Relaxed structures from a DFT study of Be on Al's site at the threading screw (c-type) dislocation in AlN (P63mc)

They can include metastable forms and reference structures, such as a clean host or a free molecule. Learned potentials proposed many of the starting structures, and made any amorphous part.

The defect in the dipole's cell (Al335BeN336, net moment 1 μB), relaxed in r2SCAN:
672
Lattice="17.0646 -18.8737 2.4891 20.2065 18.8737 -2.4891 0 0 9.9566" pbc="T T T"
N 26.645 11.678 -1.413
N 17.365 11.694 -1.303
N 15.81 14.376 -1.257
N 20.455 11.697 -1.187
N 23.553 11.692 -1.226
N 18.902 14.413 -1.057
Al 14.229 9.903 -1.01
N 22.006 14.403 -1.026
Al 26.672 9.875 -0.874
Al 15.801 7.231 -0.819
Al 25.117 7.184 -0.758
Al 17.347 9.897 -0.752
Al 15.783 12.57 -0.796
N 20.459 17.11 -0.762
Al 23.563 9.884 -0.688
Al 25.12 12.575 -0.666
Al 17.347 4.509 -0.561
Al 18.9 7.196 -0.647
Al 22.009 7.189 -0.627
Al 20.453 9.889 -0.644
Al 18.896 12.589 -0.595
Al 22.008 12.582 -0.557
Al 20.452 4.5 -0.48
Al 23.568 4.49 -0.546
Al 17.331 15.283 -0.457
Al 20.453 15.277 -0.358
N 34.343 1.796 -0.209
N 4.913 4.508 -0.099
Al 1.798 0.884 0.113
Al 4.898 0.884 0.104
N 7.981 4.619 0.101
Al 14.115 -0.922 0.195
Al 26.457 -0.931 0.211
Al 35.948 0.879 0.176
N 31.089 1.746 0.16
N 9.335 2.079 0.177
N 32.822 4.487 0.235
Be 29.064 -1.407 0.32
Al 7.942 0.931 0.258
Al 32.765 0.868 0.338
N 9.6 7.214 0.403
Al 15.767 -3.58 0.488
Al 25.081 -3.594 0.477
Al 6.456 3.6 0.488
N 11.159 9.903 0.546
N 11.067 -4.505 0.603
N 11.16 4.511 0.591
N 29.777 -4.478 0.695
Al 11.065 1.504 0.674
N 29.707 4.498 0.663
Al 12.666 -3.529 0.824
Al 7.981 6.356 0.81
N 12.711 7.213 0.764
Al 26.6 -6.349 0.884
Al 28.057 -3.737 0.911
Al 31.294 3.531 0.927
Al 9.45 3.777 0.887
N 28.189 7.187 0.871
N 14.259 9.913 0.892
N 12.874 1.967 1.038
N 26.635 9.873 1.026
N 7.979 -4.489 1.063
N 26.621 4.488 1.094
N 14.283 4.56 1.097
N 15.818 7.22 1.082
N 25.085 7.184 1.14
N 17.362 9.909 1.148
N 15.806 12.614 1.103
Al 11.133 -6.289 1.181
N 9.563 -1.739 1.231
N 28.178 1.773 1.197
Al 11.12 6.312 1.169
N 23.544 9.893 1.213
N 25.093 12.593 1.236
Al 9.574 -8.996 1.32
Al 29.734 -6.272 1.279
N 17.347 4.479 1.34
Al 29.779 6.278 1.275
N 18.902 7.188 1.254
N 21.997 7.183 1.275
Al 12.673 9.007 1.324
N 20.452 9.897 1.257
N 18.905 12.61 1.305
N 21.999 12.602 1.343
N 4.902 -4.478 1.359
N 31.569 -1.84 1.364
N 20.445 4.475 1.423
N 23.545 4.471 1.357
N 17.347 15.316 1.439
Al 9.566 -3.621 1.518
N 6.431 -1.776 1.539
N 25.084 1.764 1.516
Al 28.21 3.624 1.544
Al 28.223 8.975 1.464
Al 14.218 11.701 1.495
N 20.45 15.305 1.541
Al 8.018 -6.304 1.556
N 15.771 1.752 1.574
Al 12.706 3.687 1.559
Al 26.662 6.291 1.624
Al 14.237 6.351 1.578
Al 15.786 9.015 1.632
Al 31.288 -3.604 1.711
N 3.353 -1.77 1.688
N 34.429 -1.734 1.7
N 18.882 1.77 1.657
N 21.992 1.768 1.652
Al 25.107 8.977 1.716
Al 26.654 11.647 1.67
N 29.473 -0.993 1.784
Al 29.64 0.794 1.759
Al 17.335 6.301 1.813
Al 23.556 6.287 1.847
Al 18.893 8.992 1.808
Al 22.002 8.986 1.836
Al 17.337 11.694 1.773
Al 15.765 14.383 1.799
Al 6.47 -3.611 1.926
Al 15.774 3.61 1.911
Al 25.112 3.596 1.924
Al 20.446 6.292 1.906
Al 20.447 11.686 1.889
Al 23.556 11.68 1.852
N 17.3 -0.929 1.981
N 20.421 -0.924 1.962
N 23.527 -0.931 1.982
N 1.8 0.925 2.015
N 4.902 0.93 2.01
Al 18.886 14.383 2.015
Al 22.003 14.377 2.05
Al 3.36 -3.602 2.094
N 14.093 -0.975 2.115
N 26.586 -0.942 2.075
N 7.948 0.943 2.123
N 35.955 0.935 2.072
Al 18.886 3.602 2.065
Al 21.999 3.597 2.068
N 18.871 -3.612 2.247
Al 7.883 -0.884 2.232
Al 10.669 -0.712 2.208
Al 14.139 0.948 2.183
Al 26.595 0.885 2.168
N 32.787 0.979 2.249
N 18.865 -14.378 2.347
N 21.987 -3.613 2.254
Al 17.319 0.911 2.326
Al 20.436 0.91 2.348
Al 23.545 0.908 2.321
Al 20.45 17.068 2.314
N 15.737 -14.384 2.448
N 20.429 -6.296 2.43
N 15.752 -3.619 2.384
N 25.103 -3.618 2.385
Al 1.806 -0.909 2.402
Al 4.896 -0.911 2.351
Al 32.844 -0.908 2.389
Al 35.976 -0.904 2.423
N 10.976 1.004 2.436
N 6.475 3.624 2.395
N 17.312 -11.692 2.524
N 20.425 -11.679 2.49
N 18.872 -8.991 2.52
N 21.981 -8.976 2.55
N 17.317 -6.302 2.488
N 23.547 -6.3 2.521
N 23.524 -11.642 2.607
N 15.764 -9.007 2.635
N 14.195 -11.688 2.704
N 25.103 -8.987 2.732
N 14.208 -6.341 2.691
N 12.637 -3.682 2.729
Al 15.741 -1.768 2.721
Al 18.869 -1.781 2.651
Al 21.98 -1.782 2.655
Al 3.355 1.783 2.692
N 9.555 3.702 2.746
N 8.027 6.333 2.71
N 26.655 -6.308 2.783
N 28.194 -3.647 2.775
Al 25.083 -1.781 2.754
Al 6.437 1.788 2.784
Al 34.411 1.779 2.838
N 31.294 3.667 2.82
Al 17.315 -15.297 2.898
Al 20.421 -15.294 2.869
N 12.643 -8.997 2.89
Al 20.431 -4.476 2.898
Al 28.259 -1.773 2.925
Al 18.876 -12.597 3.043
N 11.079 -11.686 3.001
Al 17.328 -4.48 2.959
Al 23.539 -4.477 2.971
Al 4.91 4.489 2.977
Al 14.205 -15.306 3.075
Al 15.772 -12.602 3.149
Al 21.972 -12.583 3.085
Al 17.333 -9.901 3.148
Al 20.428 -9.885 3.108
Al 18.882 -7.184 3.066
Al 21.979 -7.172 3.088
N 11.085 -6.306 3.082
Al 9.495 1.856 3.053
N 11.162 6.287 3.07
Al 23.517 -9.863 3.222
N 9.535 -8.995 3.219
Al 15.79 -7.208 3.193
N 29.782 -6.257 3.181
Al 14.243 -4.54 3.174
Al 26.62 -4.487 3.249
Al 7.979 4.529 3.232
N 29.743 6.293 3.177
N 12.713 8.984 3.224
Al 14.229 -9.898 3.331
Al 25.076 -7.185 3.269
Al 12.726 -1.959 3.315
Al 32.891 4.522 3.282
Al 12.668 -12.598 3.394
N 9.424 -3.726 3.387
Al 31.396 1.919 3.374
N 28.12 3.689 3.417
N 28.194 8.982 3.365
N 14.266 11.688 3.394
Al 26.636 -9.867 3.474
Al 12.68 -7.206 3.479
N 7.958 -6.333 3.457
N 12.674 3.532 3.457
N 14.252 6.281 3.473
N 26.621 6.306 3.526
Al 9.568 7.203 3.474
N 15.809 8.987 3.531
Al 11.124 -9.901 3.626
Al 28.189 -7.173 3.583
N 31.309 -3.512 3.609
N 29.687 1.168 3.616
N 25.086 8.985 3.617
Al 11.127 9.904 3.625
N 26.637 11.666 3.571
Al 11.102 -4.516 3.669
Al 11.078 4.505 3.688
Al 29.771 4.503 3.745
N 17.35 6.275 3.713
N 23.54 6.273 3.749
N 18.905 8.982 3.708
N 21.999 8.983 3.738
N 17.365 11.69 3.671
N 15.828 14.394 3.689
Al 9.568 -7.213 3.84
Al 29.702 -4.478 3.78
N 6.429 -3.578 3.836
N 10.963 -1.372 3.801
N 15.79 3.567 3.803
N 25.085 3.567 3.831
N 20.447 6.275 3.806
N 20.456 11.694 3.791
N 23.55 11.695 3.753
Al 12.665 7.201 3.853
Al 28.221 7.191 3.943
N 18.91 14.402 3.917
N 3.339 -3.573 3.994
N 26.576 0.854 4.027
N 18.889 3.575 3.963
N 21.988 3.572 3.967
Al 14.227 9.896 3.971
N 22.01 14.404 3.952
N 7.903 -0.868 4.079
N 14.132 0.868 4.098
Al 28.04 1.954 4.1
Al 26.665 9.87 4.109
Al 7.968 -4.598 4.179
Al 9.287 -2.056 4.21
N 17.314 0.878 4.219
N 20.434 0.881 4.247
N 23.536 0.878 4.22
Al 14.203 4.495 4.151
Al 26.638 4.548 4.206
Al 15.779 7.199 4.158
Al 25.101 7.2 4.223
Al 17.34 9.888 4.225
Al 15.789 12.576 4.173
N 20.468 17.105 4.215
N 1.794 -0.879 4.302
N 4.881 -0.877 4.251
N 32.8 -0.857 4.283
N 35.958 -0.873 4.319
Al 12.474 1.774 4.26
Al 18.889 7.191 4.33
Al 20.449 9.887 4.334
Al 23.557 9.889 4.292
Al 25.119 12.578 4.312
Al 4.902 -4.506 4.437
Al 17.319 4.497 4.415
Al 23.553 4.492 4.434
Al 22 7.189 4.352
Al 18.899 12.581 4.384
Al 22.008 12.583 4.422
Al 31.251 -1.859 4.549
N 18.898 -1.81 4.549
Al 20.44 4.496 4.499
Al 17.35 15.261 4.527
N 15.809 -1.824 4.617
N 22.018 -1.809 4.555
N 3.38 1.809 4.593
Al 15.715 1.806 4.594
Al 25.107 1.795 4.635
Al 20.459 15.273 4.62
Al 6.434 -1.81 4.676
N 25.177 -1.809 4.653
Al 34.387 -1.806 4.741
N 6.517 1.81 4.686
Al 18.871 1.807 4.725
Al 21.993 1.804 4.731
N 34.446 1.82 4.735
N 17.315 -15.26 4.798
N 20.428 -15.261 4.77
N 20.449 -4.496 4.799
Al 3.349 -1.809 4.774
N 28.475 -1.792 4.835
N 18.879 -12.578 4.943
N 17.335 -4.508 4.859
N 23.58 -4.494 4.877
N 9.697 1.86 4.91
N 4.939 4.5 4.879
N 14.2 -15.255 4.971
N 15.763 -12.577 5.049
N 21.989 -12.567 4.987
N 17.33 -9.898 5.048
N 20.439 -9.881 5.009
N 18.887 -7.194 4.966
N 22.001 -7.182 4.99
Al 20.454 -0.884 5.036
Al 23.583 -0.883 5.049
N 23.548 -9.868 5.121
N 15.789 -7.231 5.092
N 14.269 -4.617 5.07
N 26.716 -4.491 5.141
N 12.916 -2.075 5.147
Al 17.354 -0.882 5.052
Al 26.813 -0.92 5.088
Al 1.823 0.885 5.093
Al 4.936 0.881 5.093
N 8.058 4.519 5.123
Al 17.317 -17.088 5.209
N 14.211 -9.885 5.23
N 25.121 -7.189 5.166
Al 14.311 -0.927 5.221
Al 8.129 0.925 5.188
Al 36 0.885 5.151
N 31.53 2.031 5.204
N 32.894 4.583 5.184
N 12.653 -12.552 5.287
Al 18.895 -3.578 5.325
Al 22.005 -3.577 5.331
Al 18.877 -14.393 5.425
N 26.674 -9.878 5.373
N 12.651 -7.21 5.381
Al 15.796 -3.596 5.449
Al 32.952 0.914 5.356
N 9.613 7.201 5.372
Al 15.776 -14.393 5.526
N 11.093 -9.893 5.526
N 28.247 -7.188 5.481
Al 20.44 -6.274 5.508
Al 25.121 -3.573 5.48
Al 6.48 3.583 5.483
N 11.161 9.893 5.525
Al 17.334 -11.697 5.602
Al 20.429 -11.685 5.568
Al 18.886 -8.985 5.597
Al 21.981 -8.97 5.63
Al 17.343 -6.287 5.561
Al 23.545 -6.271 5.602
N 11.091 -4.506 5.568
Al 29.848 1.357 5.61
N 11.181 4.507 5.581
Al 23.517 -11.663 5.694
Al 15.797 -9.006 5.715
N 9.539 -7.205 5.741
N 29.84 -4.492 5.672
Al 11.188 -1.496 5.65
N 29.751 4.498 5.651
N 12.709 7.2 5.75
Al 14.235 -11.681 5.778
Al 25.086 -8.975 5.809
Al 14.27 -6.35 5.783
Al 26.652 -6.274 5.846
Al 28.239 -3.507 5.813
Al 9.582 3.534 5.807
Al 8.021 6.3 5.781
N 28.192 7.199 5.844
Al 12.802 -3.772 5.857
N 28.071 1.909 5.941
N 14.263 9.898 5.87
Al 12.68 -8.999 5.967
N 9.377 -1.961 6.022
Al 31.427 3.711 5.97
N 14.272 4.493 6.033
N 26.647 9.895 6.008
Al 11.127 -11.685 6.085
Al 11.131 -6.305 6.147
N 7.968 -4.554 6.083
N 26.629 4.525 6.109
N 15.813 7.198 6.055
N 25.088 7.199 6.123
N 17.367 9.892 6.124
N 15.836 12.579 6.072
N 12.689 1.745 6.198
Al 11.118 6.292 6.159
Al 29.781 6.293 6.246
N 18.905 7.185 6.231
N 20.457 9.894 6.235
N 23.548 9.9 6.192
N 25.105 12.605 6.212
Al 9.575 -8.998 6.296
Al 29.739 -6.266 6.275
N 4.902 -4.472 6.337
N 17.348 4.482 6.318
N 23.552 4.468 6.335
N 22.001 7.183 6.253
Al 12.676 8.997 6.303
N 18.916 12.602 6.285
N 22.008 12.603 6.322
N 31.37 -1.763 6.406
N 20.45 4.475 6.4
Al 28.23 8.987 6.442
N 17.376 15.304 6.429
Al 9.546 -3.68 6.541
N 25.132 1.738 6.538
N 15.82 1.78 6.498
Al 12.684 3.626 6.489
Al 28.21 3.623 6.529
Al 14.233 6.307 6.532
Al 14.233 11.687 6.465
N 20.466 15.303 6.519
Al 8.013 -6.344 6.559
N 34.451 -1.775 6.638
N 6.48 -1.747 6.573
N 18.899 1.773 6.627
N 22.006 1.768 6.632
Al 26.667 6.316 6.616
Al 15.786 8.998 6.606
Al 26.678 11.681 6.648
Al 31.316 -3.637 6.69
N 3.368 -1.767 6.675
Al 25.114 8.993 6.696
Al 17.337 6.301 6.791
Al 23.562 6.287 6.824
Al 18.898 8.987 6.786
Al 22.008 8.987 6.815
Al 17.351 11.674 6.752
Al 23.568 11.687 6.83
Al 15.814 14.331 6.797
Al 6.477 -3.606 6.905
N 20.449 -0.923 6.936
N 23.567 -0.933 6.943
Al 15.781 3.614 6.888
Al 25.125 3.59 6.9
Al 20.45 6.292 6.884
Al 20.457 11.684 6.868
N 26.779 -1.011 7.019
N 17.347 -0.928 6.957
N 1.821 0.924 6.993
N 4.944 0.931 6.988
Al 18.892 3.604 7.038
Al 22.006 3.597 7.046
Al 18.908 14.377 6.998
Al 22.018 14.379 7.029
N 17.33 -17.061 7.108
Al 3.365 -3.6 7.076
N 14.305 -0.937 7.086
Al 26.751 0.908 7.112
N 35.984 0.927 7.053
N 8.152 0.978 7.108
N 18.888 -3.612 7.226
N 22.003 -3.615 7.231
Al 8.115 -0.945 7.176
Al 11.575 0.728 7.176
Al 14.366 0.89 7.195
N 32.921 0.915 7.225
N 18.882 -14.376 7.326
Al 4.933 -0.909 7.334
Al 30.182 -0.746 7.29
Al 17.356 0.913 7.299
Al 20.451 0.91 7.324
Al 23.567 0.905 7.292
Al 20.467 17.068 7.294
N 15.768 -14.368 7.426
N 20.438 -6.298 7.408
N 15.776 -3.621 7.356
N 25.125 -3.628 7.376
N 11.28 -0.989 7.406
Al 1.819 -0.909 7.382
Al 32.971 -0.925 7.366
Al 35.991 -0.912 7.4
N 29.91 0.976 7.425
N 6.495 3.619 7.379
N 17.324 -11.686 7.502
N 20.437 -11.683 7.469
N 18.88 -8.992 7.498
N 21.991 -8.986 7.529
N 17.327 -6.304 7.463
N 23.553 -6.303 7.501
N 23.548 -11.675 7.59
N 15.773 -8.996 7.615
Al 18.896 -1.781 7.631
Al 21.999 -1.782 7.627
N 14.219 -11.656 7.679
N 25.106 -9.001 7.705
N 14.224 -6.327 7.684
N 26.662 -6.343 7.734
N 12.695 -3.695 7.717
N 28.239 -3.713 7.699
Al 15.814 -1.784 7.742
Al 25.106 -1.775 7.685
Al 3.378 1.782 7.667
Al 6.506 1.77 7.72
N 9.61 3.685 7.712
N 8.039 6.34 7.673
Al 20.439 -15.295 7.847
Al 34.443 1.775 7.845
Al 17.335 -15.293 7.877
N 12.647 -8.986 7.868
Al 17.343 -4.485 7.934
Al 20.442 -4.479 7.876
N 31.331 3.629 7.852
Al 14.236 -15.283 8.038
Al 18.885 -12.596 8.022
N 11.092 -11.669 7.987
Al 18.889 -7.185 8.044
N 11.09 -6.279 8.048
Al 23.545 -4.48 7.958
Al 12.756 -1.848 8.018
Al 4.919 4.48 7.958
Al 15.784 -12.59 8.126
Al 21.984 -12.593 8.067
Al 17.339 -9.896 8.129
Al 20.434 -9.889 8.087
Al 21.985 -7.179 8.067
N 11.165 6.306 8.061
N 29.741 6.267 8.146
Al 23.528 -9.885 8.197
N 9.54 -8.975 8.198
Al 15.801 -7.202 8.18
Al 25.081 -7.201 8.238
N 29.787 -6.278 8.177
Al 14.272 -4.522 8.201
Al 26.636 -4.542 8.197
Al 28.04 -1.987 8.213
Al 31.339 1.787 8.17
Al 8.006 4.541 8.161
N 12.716 8.993 8.202
Al 14.239 -9.879 8.312
Al 9.521 1.963 8.3
Al 32.909 4.496 8.301
N 28.197 8.973 8.343
Al 12.703 -12.548 8.378
Al 26.638 -9.882 8.45
N 9.577 -3.523 8.44
N 28.199 3.511 8.441
N 12.824 3.73 8.359
N 14.292 6.336 8.433
N 14.264 11.692 8.364
Al 12.684 -7.193 8.453
N 7.998 -6.274 8.454
N 26.648 6.269 8.513
Al 9.569 7.204 8.457
N 15.819 9.007 8.506
Al 11.127 -9.886 8.607
Al 28.189 -7.185 8.568
N 31.42 -3.639 8.558
Al 11.148 4.518 8.647
N 25.096 8.977 8.595
Al 11.125 9.893 8.603
Al 11.175 -4.497 8.665
Al 29.795 4.478 8.729
N 17.362 6.286 8.694
N 23.549 6.269 8.724
N 18.91 8.986 8.688
N 22.003 8.983 8.716
Al 9.586 -7.192 8.831
Al 29.756 -4.486 8.761
N 6.46 -3.563 8.797
N 11.283 1.379 8.777
N 15.819 3.582 8.798
N 25.096 3.558 8.795
N 20.454 6.278 8.785
Al 12.682 7.214 8.819
N 29.763 -1.367 8.857
N 18.906 3.578 8.939
N 21.999 3.575 8.945
Al 28.231 7.181 8.929
N 3.359 -3.572 8.975
N 26.691 0.832 9.037
N 14.342 0.872 9.043
Al 8.05 -4.489 9.136
N 8.121 -0.865 9.092
Al 14.282 4.601 9.149
N 4.935 -0.876 9.227
N 32.897 -0.886 9.219
N 17.364 0.879 9.199
N 20.448 0.882 9.224
N 23.547 0.877 9.188
Al 12.961 2.06 9.181
Al 26.677 4.484 9.162
Al 9.784 -1.768 9.252
N 1.813 -0.88 9.28
N 35.976 -0.879 9.297
Al 28.278 1.787 9.255
Al 4.933 -4.494 9.413
Al 31.397 -1.938 9.485
N 18.854 -1.81 9.531
N 21.947 -1.815 9.525
Al 6.538 -1.802 9.591
N 15.724 -1.809 9.644
N 24.973 -1.828 9.572
N 3.348 1.81 9.566
N 6.439 1.826 9.616
Al 15.816 1.813 9.634
Al 25.139 1.797 9.57
N 20.438 -15.263 9.747
Al 3.382 -1.806 9.743
Al 18.9 1.812 9.711
Al 22.006 1.809 9.706
N 17.323 -15.264 9.778
N 17.305 -4.501 9.837
N 20.425 -4.5 9.777
Al 34.419 -1.808 9.757
N 14.21 -15.266 9.942
N 18.878 -12.578 9.922
N 18.872 -7.193 9.946
N 23.537 -4.513 9.856
N 12.543 -1.857 9.877
N 15.763 -12.578 10.027
N 21.99 -12.576 9.967
N 17.321 -9.891 10.029
N 20.432 -9.885 9.988
N 21.985 -7.191 9.967
N 27.708 -2.167 9.973
Al 17.306 -0.879 10.043
Al 20.41 -0.882 10.017
Al 23.475 -0.878 10.032
N 23.537 -9.882 10.095
N 15.762 -7.203 10.078
N 25.086 -7.235 10.138
N 26.604 -4.646 10.091
N 14.187 -4.518 10.092
Al 17.332 -17.092 10.19
N 14.205 -9.885 10.212
N 12.657 -12.573 10.279
Al 18.872 -3.578 10.304
Al 21.977 -3.58 10.309
Al 18.882 -14.394 10.403
N 26.669 -9.884 10.352
N 12.635 -7.202 10.351
Al 15.779 -14.395 10.501
Al 20.429 -11.688 10.546
N 11.091 -9.897 10.506
N 28.229 -7.203 10.47
Al 17.328 -6.28 10.545
Al 20.427 -6.276 10.486
Al 17.331 -11.694 10.58
Al 18.879 -8.984 10.576
Al 21.974 -8.976 10.606
Al 23.529 -6.285 10.576
Al 23.518 -11.671 10.664
Al 15.784 -8.992 10.695
N 9.542 -7.199 10.728
Al 14.235 -11.684 10.762
Al 25.071 -8.999 10.787
Al 14.227 -6.297 10.756
Al 12.675 -8.992 10.946
Al 11.124 -11.695 11.059
N 17.293 -17.067 12.091
